crystal & symmetry & lab value & functional & remark & enthalpy of formation [eV per atom] \\
\hline
LuAu3 & Pmmn & - & PET-OMat-S (machine-learned potential) & - & -0.74 \\
Al6Co8GaIn & Fmmm & - & DFT (r2SCAN) & - & -0.38 \\
La$_{2}$Pt$_{3}$PdSn$_{2}$ & P3m1, trigonal & - & MACE-MPA-0 (machine-learned potential) & - & -0.96 \\
ZrGe & Cmcm, orthorhombic & - & GAM & doubtful: it includes the strain energy of another functional's geometry & -0.72 \\
Sb$_{2}$SeTe$_{2}$ & P-1, triclinic & - & PET-OMAD-S+D3(BJ) (machine-learned potential) & - & -0.16 \\
CoNiSi$_{2}$ & Pmc2$_{1}$, orthorhombic & - & DFT (r2SCAN) & - & -0.47 \\
SrPd$_{2}$Ga$_{3}$ & P6/mmm, hexagonal & - & r2SCAN+SOC & doubtful: it includes the strain energy of another functional's geometry & -0.65 \\
Mo$_{2}$C & Pnnm, orthorhombic & Mo2C (phase not stated): formation enthalpy = -10.9 kcal/mol (298 K) & r2SCAN+D3(BJ)-ATM & - & -0.17 \\
LaPd$_{4}$In$_{2}$ & I4/mmm, tetragonal & - & OFR2 & doubtful: it includes the strain energy of another functional's geometry & -0.71 \\
Nb$_{4}$Mn$_{4}$Ru$_{4}$AlGa$_{3}$ & P-43m, cubic & - & DFT-PBEsol & - & -0.33 \\
MnBe$_{3}$Se$_{4}$ & P-43m, cubic & - & hybrid DFT (HSE06) & not the ground state & -0.90 \\
Ti2RuB2 & P4/mbm & - & SevenNet-l3i5 (machine-learned potential) & - & -0.84 \\